{"formula": "ordered Mg0.5Cd0.5Cu2SiSe4", "sg": "Pm", "xc": "DFT-PBE", "remark": "doubtful: it includes the strain energy of another functional's geometry", "excess enthalpy over a mechanical mixture of Pmn21 MgCu2SiSe4 and Pmn21 CdCu2SiSe4 [meV/atom]": 0.254}